Relaxed structures from a DFT study of Sc on Se's site in free-standing monolayer 2H-WSe2

They can include metastable forms and reference structures, such as a clean host or a free molecule. Learned potentials proposed many of the starting structures, and made any amorphous part.

A slab (ScSe71W36, charge +2, net moment 1 μB), relaxed in r2SCAN+rVV10:
108
Lattice="19.7951 0 0 -9.8975 17.143 0 0 0 19" pbc="T T F"
Se 0.008 1.899 7.511
Se 1.669 4.79 7.648
Se 8.232 16.158 7.648
Se 3.315 1.904 7.687
Se 13.199 1.913 7.747
Se 16.504 1.927 7.681
Se -1.665 4.743 7.68
Se 4.963 4.766 7.745
Se 14.84 4.765 7.748
Se -3.306 7.612 7.747
Se -0.004 7.63 7.73
Se 3.311 7.619 7.748
Se 1.651 10.479 7.748
Se 3.297 13.33 7.748
Se 6.604 13.322 7.748
Se 9.901 13.318 7.744
Se -8.239 16.175 7.686
Se -4.945 16.188 7.743
Se 4.938 16.188 7.73
Se 6.599 1.917 7.756
Se 9.9 1.911 7.767
Se 8.255 4.764 7.768
Se 11.548 4.764 7.767
Se 6.606 7.62 7.765
Se 9.901 7.616 7.772
Se 13.195 7.617 7.766
Se -4.954 10.47 7.766
Se -1.657 10.479 7.751
Se 4.954 10.473 7.762
Se 8.25 10.468 7.764
Se 11.548 10.468 7.768
Se -6.608 13.325 7.755
Se -3.307 13.333 7.759
Se -0.005 13.336 7.757
Se -1.654 16.197 7.76
Se 1.643 16.195 7.752
W -0.041 0.076 9.243
W 1.56 2.854 9.244
W 16.542 0.018 9.344
W -1.534 2.791 9.279
W 0.007 5.665 9.344
W 3.275 0.013 9.369
W 6.583 0.01 9.42
W 9.897 0.003 9.426
W 13.202 0.007 9.408
W 4.93 2.869 9.403
W 8.244 2.86 9.433
W 11.56 2.859 9.43
W 14.878 2.853 9.399
W -3.281 5.689 9.398
W 3.284 5.686 9.395
W 6.598 5.715 9.43
W 9.902 5.713 9.439
W 13.202 5.711 9.429
W -1.654 8.563 9.408
W 1.652 8.565 9.405
W 4.95 8.564 9.427
W 8.251 8.569 9.437
W 11.55 8.568 9.439
W 14.851 8.559 9.43
W -3.303 11.427 9.426
W -0.002 11.424 9.418
W 3.299 11.429 9.42
W 6.605 11.43 9.427
W 9.896 11.428 9.429
W 13.192 11.429 9.433
W -4.966 14.293 9.42
W -1.657 14.289 9.423
W 1.653 14.289 9.418
W 4.955 14.287 9.406
W 8.264 14.312 9.394
W 11.527 14.295 9.402
Se 3.204 1.912 11.044
Se 16.617 1.899 11.011
Se -1.584 4.66 11.01
Se 1.586 4.678 11.024
Se -0.001 7.572 11.042
Se 4.99 16.214 11.042
Se -8.301 16.267 11.043
Se 8.29 16.287 11.024
Se 6.573 1.913 11.085
Se 9.903 1.905 11.095
Se 13.233 1.903 11.08
Se 14.872 4.747 11.076
Se 4.932 4.762 11.078
Se 8.245 4.761 11.102
Se 11.558 4.757 11.102
Se -3.28 7.588 11.079
Se 3.284 7.593 11.073
Se 6.594 7.618 11.1
Se 9.9 7.617 11.107
Se 13.206 7.612 11.102
Se -4.946 10.47 11.094
Se -1.648 10.464 11.083
Se 1.647 10.465 11.081
Se 4.946 10.477 11.089
Se 8.247 10.479 11.1
Se 11.546 10.478 11.101
Se -6.618 13.35 11.084
Se -3.31 13.339 11.087
Se 0 13.333 11.083
Se 3.307 13.34 11.081
Se 9.889 13.347 11.077
Se 6.613 13.359 11.073
Se -4.982 16.209 11.069
Se -1.66 16.197 11.088
Se 1.661 16.194 11.084
Sc 0.505 1.608 11.489

A slab (ScSe71W36, net moment 1 μB), relaxed in r2SCAN+rVV10:
108
Lattice="19.7951 0 0 -9.8975 17.143 0 0 0 19" pbc="T T F"
Se -0.006 1.896 7.598
Se 16.48 1.899 7.741
Se -1.658 4.816 7.709
Se 1.653 4.771 7.742
Se -8.191 16.149 7.699
Se 8.209 16.159 7.713
Se 3.297 1.906 7.756
Se 6.594 1.912 7.834
Se 13.199 1.914 7.833
Se 4.948 4.758 7.828
Se 14.837 4.762 7.816
Se -3.309 7.627 7.814
Se 3.305 7.614 7.824
Se 6.597 7.611 7.849
Se 13.192 7.616 7.842
Se 0.004 7.651 7.789
Se -4.949 10.474 7.833
Se -1.649 10.488 7.822
Se 1.657 10.486 7.827
Se 4.951 10.47 7.841
Se 8.245 10.464 7.841
Se 11.547 10.465 7.837
Se -6.593 13.318 7.814
Se -3.29 13.332 7.825
Se 0.005 13.34 7.835
Se 3.3 13.332 7.832
Se 6.601 13.321 7.821
Se 9.898 13.315 7.8
Se -4.922 16.183 7.798
Se -1.64 16.196 7.837
Se 1.648 16.197 7.838
Se 4.934 16.185 7.804
Se 9.897 1.91 7.853
Se 8.245 4.759 7.855
Se 11.542 4.76 7.851
Se 9.894 7.611 7.854
W 0.025 0.012 9.276
W -1.573 2.878 9.309
W 16.522 0.004 9.412
W 1.536 2.821 9.353
W -0.009 5.707 9.406
W -8.257 14.302 9.446
W -6.618 17.136 9.41
W 6.593 0.003 9.489
W 9.901 0.002 9.51
W 13.209 0.006 9.491
W 4.911 2.85 9.475
W 8.236 2.854 9.516
W 11.556 2.856 9.514
W 14.883 2.859 9.468
W -3.282 5.699 9.454
W 3.274 5.69 9.469
W 6.586 5.706 9.511
W 9.895 5.71 9.521
W 13.203 5.711 9.504
W -4.946 8.568 9.498
W -1.648 8.573 9.472
W 1.65 8.57 9.478
W 4.942 8.563 9.506
W 8.245 8.567 9.516
W 11.547 8.568 9.512
W -6.599 11.429 9.496
W -3.298 11.43 9.493
W 0.003 11.43 9.493
W 3.303 11.431 9.5
W 6.601 11.43 9.502
W 9.898 11.429 9.494
W -4.95 14.288 9.476
W -1.649 14.289 9.498
W 1.656 14.29 9.501
W 4.959 14.292 9.483
W 8.268 14.304 9.451
Se 3.16 1.887 11.084
Se 16.636 1.908 11.086
Se -1.586 4.692 11.078
Se 1.567 4.676 11.084
Se 14.88 4.753 11.141
Se -3.28 7.594 11.138
Se -0.002 7.588 11.113
Se 3.275 7.588 11.149
Se -6.617 13.36 11.135
Se 6.626 13.362 11.141
Se 9.904 13.358 11.13
Se -4.985 16.205 11.12
Se 4.995 16.212 11.123
Se -8.296 16.276 11.07
Se 8.313 16.281 11.077
Se 6.554 1.901 11.159
Se 9.898 1.904 11.177
Se 13.243 1.909 11.155
Se 4.909 4.742 11.151
Se 8.235 4.756 11.182
Se 11.559 4.759 11.179
Se 6.586 7.612 11.177
Se 9.897 7.618 11.182
Se 13.207 7.616 11.17
Se -4.946 10.478 11.16
Se -1.647 10.468 11.152
Se 1.649 10.468 11.156
Se 4.948 10.476 11.167
Se 8.25 10.484 11.169
Se 11.548 10.484 11.166
Se -3.308 13.339 11.155
Se 0.003 13.334 11.161
Se 3.315 13.342 11.16
Se -1.659 16.193 11.164
Se 1.666 16.196 11.166
Sc -0.182 1.693 11.402

A slab (ScSe71W36, charge +1, net moment 2 μB), relaxed in r2SCAN+rVV10:
108
Lattice="19.7951 0 0 -9.8975 17.143 0 0 0 19" pbc="T T F"
Se 0 1.905 7.547
Se 3.326 1.902 7.703
Se 16.473 1.904 7.706
Se -1.661 4.782 7.706
Se 1.661 4.785 7.703
Se -8.234 16.169 7.706
Se 8.235 16.17 7.704
Se 6.603 1.914 7.803
Se 9.898 1.911 7.822
Se 13.194 1.914 7.803
Se 4.96 4.767 7.795
Se 8.253 4.765 7.826
Se 11.544 4.765 7.826
Se 14.837 4.767 7.797
Se -3.31 7.617 7.803
Se 0 7.638 7.777
Se 3.309 7.617 7.802
Se 6.604 7.62 7.825
Se 9.898 7.619 7.834
Se 13.192 7.62 7.826
Se -4.954 10.472 7.822
Se -1.654 10.479 7.808
Se 1.654 10.479 7.807
Se 4.955 10.473 7.821
Se 8.25 10.471 7.825
Se 11.546 10.471 7.826
Se -6.605 13.325 7.804
Se -3.299 13.328 7.808
Se 0 13.333 7.811
Se 3.299 13.328 7.807
Se 6.605 13.325 7.802
Se 9.899 13.321 7.795
Se -4.931 16.18 7.778
Se -1.644 16.193 7.808
Se 1.645 16.192 7.807
Se 4.932 16.181 7.776
W 0.001 0.085 9.284
W -1.573 2.814 9.287
W 1.579 2.814 9.281
W 3.274 0.014 9.388
W 16.521 0.014 9.387
W 4.917 2.857 9.442
W 14.878 2.856 9.443
W -3.283 5.687 9.443
W 0 5.685 9.387
W 3.284 5.686 9.441
W -8.264 14.313 9.443
W 8.265 14.313 9.442
W 6.591 0.005 9.461
W 9.898 0.002 9.48
W 13.205 0.005 9.46
W 8.241 2.858 9.486
W 11.556 2.858 9.486
W 6.593 5.711 9.484
W 9.898 5.714 9.498
W 13.202 5.711 9.486
W -4.946 8.564 9.486
W -1.65 8.561 9.46
W 1.65 8.561 9.46
W 4.946 8.564 9.485
W 8.248 8.571 9.497
W 11.548 8.571 9.498
W -6.603 11.434 9.487
W -3.301 11.427 9.48
W 0 11.424 9.474
W 3.301 11.427 9.479
W 6.603 11.434 9.485
W 9.897 11.434 9.485
W -4.957 14.29 9.462
W -1.653 14.288 9.475
W 1.653 14.287 9.474
W 4.958 14.29 9.46
Se 3.177 1.897 11.058
Se 6.56 1.906 11.127
Se 9.898 1.903 11.149
Se 13.236 1.905 11.127
Se 16.621 1.896 11.057
Se -1.58 4.659 11.058
Se 1.581 4.658 11.055
Se 4.921 4.746 11.123
Se 14.874 4.745 11.124
Se -3.28 7.585 11.128
Se 0.001 7.573 11.096
Se 3.281 7.584 11.126
Se -4.947 10.476 11.149
Se -1.647 10.463 11.137
Se 1.649 10.462 11.136
Se 4.948 10.476 11.147
Se -3.309 13.341 11.138
Se 0.001 13.333 11.138
Se 3.311 13.341 11.136
Se -6.619 13.366 11.128
Se 6.619 13.367 11.126
Se 9.897 13.365 11.124
Se -4.988 16.214 11.098
Se -1.661 16.196 11.137
Se 1.662 16.195 11.137
Se 4.989 16.213 11.096
Se -8.303 16.303 11.058
Se 8.303 16.301 11.055
Se 8.239 4.757 11.157
Se 11.556 4.757 11.157
Se 6.59 7.613 11.156
Se 9.897 7.619 11.166
Se 13.206 7.613 11.158
Se 8.248 10.486 11.156
Se 11.547 10.486 11.157
Sc 0.027 1.9 11.453

A slab (ScSe71W36, charge +1), relaxed in r2SCAN+rVV10:
108
Lattice="19.7951 0 0 -9.8975 17.143 0 0 0 19" pbc="T T F"
Se 0.024 1.912 7.557
Se 3.373 1.87 7.67
Se 16.479 1.91 7.703
Se 1.66 4.839 7.666
Se 8.24 16.161 7.696
Se 6.617 1.908 7.781
Se 9.905 1.905 7.797
Se 13.193 1.909 7.782
Se -1.646 4.722 7.759
Se 4.978 4.777 7.754
Se 8.27 4.768 7.798
Se 11.561 4.767 7.812
Se 14.857 4.766 7.808
Se -3.301 7.594 7.824
Se -0.013 7.626 7.786
Se 3.313 7.627 7.785
Se 6.617 7.63 7.799
Se 9.916 7.626 7.821
Se 13.206 7.619 7.833
Se -4.957 10.468 7.841
Se -1.665 10.465 7.82
Se 1.642 10.47 7.798
Se 4.955 10.475 7.799
Se 8.263 10.479 7.813
Se 11.555 10.478 7.834
Se -6.62 13.339 7.826
Se -3.314 13.32 7.82
Se -0.016 13.321 7.804
Se 3.286 13.317 7.785
Se 6.602 13.319 7.783
Se 9.911 13.333 7.809
Se -8.275 16.206 7.76
Se -4.948 16.17 7.785
Se -1.656 16.182 7.797
Se 1.633 16.182 7.784
Se 4.92 16.17 7.752
W 1.67 2.87 9.222
W 19.684 0.124 9.319
W 18.217 2.694 9.325
W 3.284 0.032 9.397
W 16.51 0.002 9.373
W 14.873 2.837 9.438
W 4.938 2.876 9.41
W 0.026 5.676 9.397
W 3.308 5.686 9.413
W 4.945 14.277 9.436
W 8.247 14.311 9.438
W 3.294 17.139 9.436
W 6.586 0.003 9.452
W 8.254 2.859 9.459
W 11.558 2.853 9.465
W -3.269 5.668 9.468
W 6.608 5.717 9.453
W 9.909 5.714 9.478
W 13.21 5.704 9.486
W -1.65 8.549 9.478
W -4.938 8.554 9.503
W 1.649 8.555 9.454
W 4.956 8.568 9.461
W 8.257 8.575 9.479
W 11.556 8.572 9.499
W -6.605 11.44 9.503
W -3.304 11.423 9.494
W -0.004 11.416 9.473
W 3.297 11.42 9.46
W 6.603 11.432 9.467
W 9.898 11.438 9.487
W -8.272 14.329 9.47
W -4.966 14.292 9.478
W -1.659 14.283 9.472
W 1.645 14.279 9.455
W -0.005 17.14 9.459
Se 3.232 1.922 11.053
Se 6.574 1.918 11.101
Se 9.9 1.9 11.126
Se 13.223 1.889 11.112
Se 16.578 1.856 11.062
Se -1.553 4.591 11.069
Se 1.626 4.675 11.055
Se 11.556 4.748 11.144
Se 14.876 4.724 11.13
Se 4.948 4.758 11.096
Se 8.248 4.758 11.129
Se -3.273 7.568 11.15
Se 0.01 7.564 11.105
Se 3.299 7.583 11.103
Se 6.599 7.614 11.131
Se -1.644 10.458 11.147
Se 1.652 10.457 11.128
Se 4.948 10.474 11.128
Se 8.243 10.484 11.145
Se -3.309 13.342 11.146
Se 0 13.33 11.13
Se 3.302 13.334 11.116
Se 6.6 13.357 11.112
Se 9.881 13.37 11.131
Se -4.987 16.221 11.106
Se -1.662 16.198 11.126
Se 1.654 16.188 11.115
Se 4.969 16.198 11.073
Se 8.247 16.276 11.065
Se -8.347 16.355 11.078
Se 9.899 7.615 11.152
Se 13.206 7.603 11.162
Se -4.949 10.472 11.163
Se 11.542 10.485 11.163
Se -6.626 13.375 11.15
Sc 0.472 2.08 11.443

A slab (ScSe71W36, charge +1, net moment 2 μB), relaxed in HSE06:
108
Lattice="19.7233 0 0 -9.8616 17.0809 0 0 0 19" pbc="T T F"
Se 0 1.898 7.55
Se 3.312 1.897 7.692
Se 16.415 1.898 7.697
Se -1.655 4.762 7.697
Se 1.654 4.767 7.692
Se -8.206 16.111 7.694
Se 8.205 16.112 7.694
Se 6.576 1.908 7.785
Se 9.862 1.904 7.801
Se 13.148 1.907 7.786
Se 4.939 4.749 7.779
Se 8.221 4.747 7.804
Se 11.503 4.747 7.804
Se 14.785 4.749 7.781
Se -3.296 7.587 7.786
Se -0.001 7.609 7.762
Se 3.296 7.588 7.784
Se 6.579 7.592 7.803
Se 9.862 7.591 7.81
Se 13.145 7.592 7.805
Se -4.937 10.435 7.801
Se -1.648 10.44 7.789
Se 1.647 10.44 7.788
Se 4.936 10.435 7.8
Se 8.219 10.434 7.803
Se 11.504 10.434 7.804
Se -6.583 13.279 7.786
Se -3.288 13.28 7.789
Se -0.001 13.285 7.791
Se 3.287 13.28 7.788
Se 6.582 13.279 7.785
Se 9.862 13.275 7.78
Se -4.916 16.123 7.762
Se -1.64 16.134 7.788
Se 1.639 16.134 7.788
Se 4.915 16.123 7.762
W 0 0.078 9.274
W -1.573 2.806 9.28
W 1.578 2.809 9.271
W 3.263 0.014 9.373
W 6.566 0.005 9.439
W 13.156 0.005 9.44
W 16.459 0.013 9.374
W 4.9 2.848 9.425
W 14.823 2.847 9.427
W -3.273 5.666 9.428
W 0 5.666 9.374
W 3.273 5.667 9.424
W -1.644 8.531 9.44
W 1.644 8.531 9.439
W -4.94 14.238 9.44
W 4.939 14.238 9.439
W -8.235 14.26 9.426
W 8.234 14.26 9.425
W 9.861 0.002 9.456
W 8.211 2.848 9.461
W 11.513 2.848 9.462
W 6.57 5.691 9.461
W 9.862 5.693 9.471
W 13.154 5.69 9.462
W -4.928 8.533 9.462
W 4.928 8.533 9.461
W 8.218 8.54 9.471
W 11.506 8.54 9.471
W -6.579 11.393 9.462
W -3.289 11.386 9.456
W 0 11.383 9.451
W 3.289 11.386 9.455
W 6.579 11.393 9.461
W 9.861 11.393 9.461
W -1.647 14.236 9.451
W 1.647 14.236 9.451
Se 3.171 1.888 11.041
Se 16.552 1.887 11.042
Se -1.576 4.649 11.042
Se 1.578 4.649 11.039
Se -8.268 16.238 11.042
Se 8.267 16.236 11.04
Se 6.539 1.899 11.103
Se 9.861 1.897 11.121
Se 13.184 1.898 11.104
Se 4.907 4.731 11.101
Se 8.21 4.741 11.128
Se 11.513 4.74 11.128
Se 14.816 4.73 11.103
Se 0 7.549 11.075
Se -3.27 7.561 11.104
Se 3.271 7.56 11.102
Se 6.567 7.587 11.127
Se 9.861 7.591 11.134
Se 13.156 7.587 11.129
Se -4.93 10.439 11.121
Se -1.642 10.426 11.111
Se 1.642 10.426 11.11
Se 4.93 10.438 11.12
Se 8.218 10.446 11.128
Se 11.504 10.447 11.128
Se -6.593 13.315 11.103
Se -3.297 13.292 11.111
Se 0 13.285 11.111
Se 3.296 13.292 11.11
Se 6.592 13.315 11.102
Se 9.861 13.312 11.102
Se -1.655 16.136 11.11
Se 1.654 16.136 11.11
Se -4.968 16.153 11.075
Se 4.967 16.152 11.075
Sc 0.03 1.891 11.45

A slab (ScSe71W36, charge +1), relaxed in HSE06:
108
Lattice="19.7233 0 0 -9.8616 17.0809 0 0 0 19" pbc="T T F"
Se 0.019 1.908 7.56
Se 3.362 1.864 7.66
Se 16.416 1.905 7.693
Se 1.653 4.826 7.66
Se 4.96 4.76 7.746
Se 4.901 16.113 7.74
Se 8.215 16.108 7.692
Se 6.592 1.903 7.773
Se 9.868 1.9 7.787
Se 13.143 1.904 7.772
Se -1.642 4.708 7.75
Se 8.24 4.752 7.788
Se 11.518 4.752 7.802
Se 14.802 4.751 7.798
Se -3.291 7.568 7.814
Se -0.014 7.6 7.776
Se 3.301 7.602 7.773
Se 6.593 7.604 7.788
Se 9.879 7.6 7.81
Se 13.157 7.593 7.822
Se -4.94 10.432 7.829
Se -1.66 10.429 7.808
Se 1.635 10.434 7.787
Se 4.937 10.44 7.787
Se 8.232 10.443 7.802
Se 11.512 10.442 7.822
Se -6.596 13.292 7.814
Se -3.302 13.274 7.808
Se -0.016 13.275 7.793
Se 3.273 13.271 7.774
Se 6.578 13.275 7.772
Se 9.873 13.287 7.798
Se -8.249 16.149 7.75
Se -4.93 16.114 7.776
Se -1.651 16.125 7.787
Se 1.626 16.125 7.774
W 1.67 2.861 9.214
W 19.618 0.125 9.314
W 18.138 2.692 9.314
W 3.269 0.034 9.385
W 6.562 0.005 9.439
W 9.856 -0.001 9.445
W 16.446 0.004 9.36
W 14.817 2.83 9.425
W 4.919 2.867 9.4
W 8.223 2.851 9.446
W 0.021 5.66 9.385
W 3.299 5.671 9.4
W 6.584 5.698 9.439
W 1.643 8.526 9.439
W 4.938 8.541 9.446
W 3.284 11.381 9.445
W 1.638 14.23 9.441
W 4.927 14.229 9.422
W 8.217 14.261 9.425
W 3.282 17.078 9.422
W 11.514 2.845 9.452
W -3.261 5.649 9.456
W 9.872 5.696 9.464
W 13.161 5.685 9.472
W -4.922 8.526 9.488
W -1.645 8.521 9.464
W 8.227 8.546 9.464
W 11.513 8.543 9.484
W -6.582 11.401 9.488
W -3.293 11.383 9.479
W -0.005 11.377 9.458
W 6.578 11.393 9.452
W 9.861 11.399 9.472
W -4.948 14.241 9.464
W -1.654 14.233 9.458
W -8.243 14.278 9.456
Se 16.511 1.849 11.048
Se 3.216 1.916 11.039
Se 1.625 4.672 11.039
Se 8.214 16.219 11.048
Se 6.55 1.912 11.085
Se 9.863 1.895 11.109
Se 13.173 1.883 11.094
Se -1.553 4.584 11.059
Se 4.931 4.744 11.08
Se 8.218 4.744 11.113
Se 11.513 4.733 11.126
Se 14.818 4.709 11.114
Se -3.264 7.545 11.132
Se 0.01 7.541 11.088
Se 3.288 7.561 11.085
Se 6.575 7.59 11.113
Se 9.862 7.59 11.134
Se 13.156 7.579 11.145
Se -4.932 10.436 11.145
Se -1.639 10.423 11.128
Se 1.646 10.421 11.109
Se 4.93 10.439 11.109
Se 8.213 10.448 11.126
Se 11.499 10.449 11.145
Se -6.602 13.327 11.132
Se -3.297 13.295 11.128
Se 0 13.284 11.113
Se 3.289 13.287 11.097
Se 6.575 13.311 11.094
Se 9.844 13.322 11.114
Se -1.657 16.141 11.109
Se 1.648 16.131 11.097
Se 4.949 16.141 11.057
Se -4.969 16.164 11.088
Se -8.311 16.288 11.059
Sc 0.445 2.152 11.44

A slab (ScSe71W36, charge +1), relaxed in HSE06:
108
Lattice="19.7233 0 0 -9.8616 17.0809 0 0 0 19" pbc="T T F"
Se -0.002 1.901 7.55
Se 3.314 1.896 7.692
Se 16.41 1.897 7.694
Se -1.657 4.767 7.695
Se 1.656 4.768 7.696
Se -8.207 16.111 7.697
Se 8.206 16.112 7.7
Se 6.576 1.908 7.789
Se 9.861 1.904 7.806
Se 13.146 1.907 7.789
Se 4.94 4.749 7.783
Se 8.221 4.748 7.809
Se 11.502 4.748 7.809
Se 14.784 4.749 7.784
Se -3.297 7.589 7.789
Se 0 7.609 7.766
Se 3.297 7.589 7.789
Se 6.579 7.592 7.809
Se 9.862 7.591 7.816
Se 13.144 7.592 7.81
Se -4.937 10.435 7.806
Se -1.648 10.44 7.793
Se 1.647 10.441 7.793
Se 4.937 10.435 7.806
Se 8.22 10.434 7.81
Se 11.504 10.434 7.81
Se -6.583 13.278 7.79
Se -3.287 13.279 7.793
Se 0 13.284 7.796
Se 3.287 13.279 7.792
Se 6.581 13.278 7.789
Se 9.862 13.275 7.784
Se -4.914 16.121 7.764
Se -1.639 16.134 7.792
Se 1.639 16.134 7.793
Se 4.915 16.122 7.765
W 0.004 0.086 9.278
W -1.583 2.809 9.275
W 1.581 2.803 9.271
W 3.262 0.012 9.374
W 6.567 0.004 9.443
W 13.157 0.005 9.443
W 16.462 0.01 9.376
W 4.898 2.846 9.428
W 14.823 2.846 9.429
W -3.273 5.668 9.429
W 0.002 5.664 9.376
W 3.273 5.668 9.428
W -1.645 8.531 9.444
W 1.644 8.531 9.444
W -4.939 14.238 9.443
W 4.938 14.238 9.443
W -8.235 14.262 9.43
W 8.234 14.26 9.429
W 9.861 0.001 9.46
W 8.211 2.848 9.466
W 11.512 2.848 9.466
W 6.57 5.69 9.466
W 9.861 5.693 9.477
W 13.153 5.69 9.466
W -4.929 8.533 9.467
W 4.928 8.533 9.466
W 8.218 8.54 9.477
W 11.505 8.54 9.477
W -6.58 11.393 9.467
W -3.289 11.386 9.461
W 0 11.383 9.456
W 3.289 11.386 9.46
W 6.579 11.393 9.467
W 9.862 11.393 9.467
W -1.647 14.236 9.455
W 1.647 14.235 9.455
Se 3.168 1.885 11.043
Se 16.553 1.886 11.042
Se -1.578 4.648 11.043
Se 1.579 4.646 11.04
Se -8.268 16.242 11.044
Se 8.27 16.238 11.041
Se 6.538 1.898 11.106
Se 9.861 1.896 11.125
Se 13.184 1.898 11.107
Se 4.906 4.73 11.104
Se 8.21 4.74 11.133
Se 11.513 4.74 11.133
Se 14.817 4.73 11.105
Se 0 7.548 11.078
Se -3.271 7.56 11.108
Se 3.27 7.56 11.107
Se 6.567 7.586 11.133
Se 9.861 7.591 11.14
Se 13.156 7.586 11.133
Se -4.93 10.439 11.126
Se -1.642 10.426 11.115
Se 1.642 10.426 11.115
Se 4.93 10.439 11.125
Se 8.218 10.447 11.134
Se 11.505 10.447 11.134
Se -6.593 13.316 11.107
Se -3.297 13.292 11.115
Se 0 13.285 11.116
Se 3.297 13.292 11.115
Se 6.593 13.316 11.107
Se 9.861 13.314 11.106
Se -1.655 16.136 11.114
Se 1.655 16.136 11.114
Se -4.968 16.153 11.077
Se 4.968 16.153 11.078
Sc 0.032 1.893 11.45

A slab (ScSe71W36, net moment 1 μB), relaxed in HSE06:
108
Lattice="19.7233 0 0 -9.8616 17.0809 0 0 0 19" pbc="T T F"
Se -0.004 1.89 7.604
Se 16.42 1.893 7.735
Se -1.652 4.797 7.706
Se 1.646 4.755 7.737
Se -8.161 16.09 7.694
Se 8.176 16.1 7.708
Se 3.283 1.901 7.75
Se 6.567 1.906 7.821
Se 9.86 1.904 7.836
Se 13.153 1.909 7.821
Se 4.928 4.741 7.816
Se 8.214 4.742 7.837
Se 11.501 4.743 7.834
Se 14.785 4.745 7.806
Se -3.296 7.599 7.804
Se 0.003 7.622 7.78
Se 3.292 7.586 7.812
Se 6.572 7.585 7.832
Se 9.858 7.584 7.836
Se 13.145 7.589 7.826
Se -4.932 10.436 7.819
Se 1.65 10.448 7.814
Se 4.933 10.433 7.826
Se 8.215 10.428 7.825
Se 11.505 10.428 7.822
Se -1.644 10.45 7.809
Se -6.57 13.271 7.803
Se -3.28 13.284 7.812
Se 0.005 13.293 7.82
Se 3.289 13.286 7.818
Se 6.578 13.275 7.809
Se 9.861 13.268 7.791
Se -4.907 16.126 7.788
Se -1.636 16.139 7.821
Se 1.643 16.139 7.823
Se 4.917 16.129 7.795
W 0.024 0.004 9.271
W 1.539 2.816 9.347
W -1.573 2.867 9.304
W 16.46 0.006 9.403
W -3.272 5.68 9.444
W -0.011 5.69 9.398
W -8.228 14.248 9.435
W 8.237 14.25 9.439
W -6.594 17.074 9.401
W 6.569 0.004 9.472
W 9.864 0.003 9.49
W 13.16 0.006 9.475
W 4.894 2.841 9.463
W 8.206 2.845 9.495
W 11.514 2.847 9.494
W 14.827 2.85 9.456
W 3.264 5.672 9.457
W 6.563 5.687 9.492
W 9.859 5.69 9.499
W 13.155 5.691 9.486
W -4.928 8.538 9.48
W -1.643 8.543 9.458
W 1.643 8.54 9.463
W 4.924 8.533 9.487
W 8.215 8.536 9.494
W 11.505 8.537 9.491
W -6.575 11.387 9.478
W -3.287 11.39 9.476
W 0.002 11.39 9.476
W 3.29 11.39 9.482
W 6.577 11.388 9.483
W 9.862 11.387 9.476
W -4.932 14.236 9.461
W -1.643 14.238 9.479
W 1.65 14.239 9.482
W 4.94 14.24 9.468
Se 3.157 1.881 11.071
Se 6.534 1.896 11.138
Se 13.19 1.903 11.135
Se 16.569 1.901 11.075
Se -1.583 4.68 11.065
Se 1.564 4.668 11.071
Se 4.895 4.728 11.133
Se 14.823 4.739 11.124
Se -3.27 7.57 11.12
Se -0.003 7.565 11.098
Se 3.265 7.565 11.13
Se 13.157 7.589 11.147
Se -4.928 10.44 11.139
Se -1.642 10.432 11.132
Se 1.643 10.432 11.135
Se 4.93 10.438 11.145
Se 8.22 10.445 11.146
Se 11.506 10.445 11.144
Se -6.591 13.309 11.117
Se -3.295 13.291 11.134
Se 0.002 13.287 11.139
Se 3.301 13.294 11.139
Se 6.599 13.31 11.122
Se 9.867 13.305 11.113
Se -4.965 16.146 11.102
Se -1.653 16.135 11.142
Se 1.658 16.138 11.144
Se -8.263 16.211 11.058
Se 4.972 16.153 11.106
Se 8.277 16.215 11.066
Se 9.861 1.898 11.153
Se 8.206 4.74 11.157
Se 11.515 4.743 11.155
Se 6.563 7.586 11.153
Se 9.861 7.591 11.156
Sc -0.192 1.676 11.396
